- BH2OC(CH3)(CHC(CH3)(O)) adsorbed on Mo(111): rev-vdW-DF2 change in zero-point energy upon adsorption -0.2 eV, Bader net charge Q_ads -1.74 e, change in work function due to adsorption of one adsorbate per 1.2 nm² -0.41 eV, highest harmonic wavenumber of the adsorbate 3048 cm^-1
- low-density amorphous InGaZnO₄ (5.53 g/cm³), O atom (bonded to 1 In, 1 Ga and 2 Zn; 2.69 Å from the defect) at an O vacancy holding two H (charge +2; as one H on metal and a hydroxyl; the missing O was bonded to 1 In and 2 Ga; nearest metals Ga at 1.7 Å, In at 2.2 Å, Ga at 2.5 Å, Zn at 3.0 Å and Ga at 3.5 Å): HSE06 on r2SCAN geometries (remark: such values missed their lab check; a learned potential made the glass) ¹⁷O quadrupole coupling C_Q (eQV_zz/h) 1.30 MHz
- α-quartz silicon dioxide, Cuᵢ center, in the most stable geometry along its diffusion pathway: HSE06 hybrid DFT (remark: not checked against measurements) relaxation volume for q = +1, EF at the VBM 9.0 Å3, trace of the relaxation volume tensor for q = +1, EF at the CBM 25.9 Å3
- CH₂OH on Ru(0001): RPBE//rev-vdW-DF2 (remark: the same calculation in rev-vdW-DF2 missed its lab check) ΔEf (vs. CH₄(g), H₂O(g), H₂(g)) 1.71 eV
- clean vicinal Si(001)-2×1 with rebonded SB steps, reaction SiH3CH3(g) → SiH2CH3* + H* (dissociative adsorption) at the two atoms of the upper terrace's last dimer (bare Si and bare Si), 4.73 nm² slab cell: r2SCAN+rVV10 (remark: the steps were kept buckled, though a level form with spins is lower in some methods) R(Si-Si) in the transition-state geometry, new bond 2.88 Å, d(H–Si) at the TS (bond formed) 1.60 Å, TS bond length of the Si–H bond that is cleaved 1.72 Å, lower bound on the imaginary frequency of the transition state 141 cm^-1
- C5H5 adsorbed on W(110), simulation cell of 1.78 nm² in the surface plane: RPBE//rev-vdW-DF2 (remark: not checked against measurements; a forced packing, past saturation) mean formation energy per adsorbate at 4.5 per nm², against CH₄(g) and H₂(g) 6.62 eV
- clean Si(001)-(2×1) with one top-layer As neighbour that is not bonded to the reaction site, at the nearest like site, reaction SiH2Cl2(g) → SiHCl2* + H* (dissociative adsorption) at the two atoms of one dimer (bare Si and bare Si), 2.36 nm² slab cell: transition-state theory on RPBE//r2SCAN+rVV10 (remark: r2SCAN+rVV10 missed its lab check on barriers) log10 of the reaction rate per free site in s⁻¹ from the gas at 1 Torr and 400 °C -2.3, log10 of the reaction rate per free site in s⁻¹ from the gas at 1 Torr and 600 °C -1.4, log10 of the reaction rate per free site in s⁻¹ from the gas at 1 Torr and 800 °C -0.8, log10 of the reaction rate per free site in s⁻¹ from the gas at 1 Torr and 1000 °C -0.4
- amorphous Al₂O₃ surface with an OH density of 7.2 nm⁻², reaction Mo(CO)6 → Mo(CO)5* + CO at a full inhibitor layer of 1,2,4-triazole (bound by triazole + OH* → C2H2N3* + H2O; 2.7 per nm²), less one molecule per cell,, 1.11 nm² supercell, gas pressure 10 Pa: transition-state theory on ωB97M-V//r2SCAN+rVV10 (remark: not checked against measurements; one patch of a glass that a learned potential made; the slab has a lower form; with estimated vibrations) common logarithm of the net per-site reaction rate in s⁻¹ at 150 °C, competition from other reactions ignored -8.6, common logarithm of the net per-site reaction rate in s⁻¹ at 250 °C, competition from other reactions ignored -7.0, common logarithm of the net per-site reaction rate in s⁻¹ at 350 °C, competition from other reactions ignored -5.9
- clean Al(111) surface, C atom (bonded to O, and to Al of the surface) of intact adsorbed CO, adsorbed at an areal density of 0.91/nm²: PBEsol ΔSCF on r2SCAN+rVV10 geometries (remark: not checked against measurements) C 1s CLS vs. O-bonded C in gas-phase CO (WF of the adsorbate-free surface added) -6.45 eV
- m-HfO₂ (111) slab in vacuum (P21/c, 5 cation layers), H₂O adsorbed on both faces, 5 per 49 Å² on each: one-shot HSE06 on r2SCAN+rVV10 orbitals and geometries (remark: not checked against measurements; some molecules are loosely bound and turn easily; sensitive to the arrangement of H; the k-mesh can miss a band edge) E_vac − E_VBM averaged over both surfaces 6.12 eV, depth of the conduction band minimum below the vacuum level, averaged over both faces 0.41 eV, theoretical band gap (counting any surface states) 5.71 eV
- β-Si3N4 (space group P63/m), vacancy of N next to interstitial H, charge +2, Cs symmetry: RPBE at r2SCAN's lattice average distance between the defect H atom and 2 neighboring Si atoms 1.744 Å
- Ge (germanium) (space group Fd3̄m), As_Ge at the ESF on the (111) plane, q = 0, incl. its charge carrier as under heavy doping, this site minus the bulk site: PBEsol on rescaled r2SCAN geometries (VASP) (remark: not checked against measurements) relative energy of the site with local cubic stacking at a distance of 1.2 Å from the middle of the fault 0.008 eV, relative energy of the site with local hexagonal stacking at a distance of 2.0 Å from the middle of the fault -0.023 eV, relative energy of the site with local hexagonal stacking at a distance of 4.5 Å from the middle of the fault -0.033 eV